First-principles data

When a Ga atom (neighbours O at 1.76, 1.79 and 1.81 Å; nearest metal Zn at 3.10 Å; 2.25 Å from the defect) at an O vacancy (charge +2; the missing O was bonded to 1 In and 2 Ga; nearest metals Ga at 2.2 Å, In at 2.5 Å, Ga at 2.7 Å, Ga at 3.2 Å and In at 3.7 Å) in amorphous InGaZnO$_4$ cooled from the melt at 3 K/ps is calculated with HSE06 ΔSCF on r²SCAN geometries (remark: not checked against measurements; a learned potential made the glass; includes a lasting rearrangement of the glass; without the cell's charged background, about 0.2 eV higher per unit of positive charge), the Ga 2p binding energy relative to the average for gallium in the defect-free film is 0.94 eV.